We ran DFT-PBEsol on Al5Mn3 in Cmmm (+1.5% (001) biaxial strain) and found that its DOS near E_F (about ±0.4 eV) is 0.551 states/eV per atom, its highest spin moment of any atom is 2.350 μ_B, its total energy per atom referenced to zero strain is 3.461 meV per atom and its mean in-plane stress σ_∥ (positive = tensile) is 2.826 GPa. We ran HSEsol on Ge3Ni2Sc2 in Cmcm (-1.5% (001) biaxial strain) and found that its DOS near E_F (about ±0.4 eV) is 0.333 states/eV per atom.